1. Sc3AlIn2N6 (space group Pmm2): DFT (LDA) (remark: doubtful: it includes the strain energy of another functional's geometry) energy of mixing ΔE_mix (reference states: ScInN2 and ScAlN2, both in space group Pmm2) 43.71 meV/atom